First-principles data

compound, space group, theory, static dielectric constant
YbBr2 (ytterbium(II) bromide), Pbca, r2SCAN and r2SCAN+rVV10, 8.3
K2S3Ti, C2/c, r2SCAN and r2SCAN+rVV10, 11.5
Bi2ILaO4, P4/mmm, r2SCAN, 34.2
CuF4Na2, P21/c, r2SCAN and HSE06, 5.7
cubic lithium sulfide, -, r2SCAN, 7.2
CdCsDySe3, Cmcm, r2SCAN and r2SCAN+rVV10, 11.4
CaGa3LaOS6, P21, r2SCAN, 10.9
Ba2SiO4, P21/m, r2SCAN, 11.1